Calculated properties

crystal, space group, method, spontaneous polarization [μC/cm2]
WSeBr4, I4, "r2SCAN+D4, at 0 K, by one route", 52.3
Sr2BiNbO6, Pc, "r2SCAN, at 0 K, by one route", 16.1
NbBr5, P-1, "r2SCAN+rVV10, at 0 K, by one route", 0.0
BiAsF6, R3, "vdW-DF-cx, at 0 K, by one route", 24.3
AsI6P, P3, "r2SCAN+rVV10, at 0 K, by one route", 49.1
GaCr3O4(OH)4, R3m, "r2SCAN+rVV10, at 0 K, by one route", 33.5
Nb2NdCsO7, P4/mmm, "r2SCAN, at 0 K, by one route", 0.0
PI3, P63cm, "rev-vdW-DF2, at 0 K, by one route", 48.4